{"formula": "tetragonal HfNi3(001)", "sg": "I4/mmm, #139", "case": "no spin", "xc": "r2SCAN", "E_surf [J m-2]": 2.37}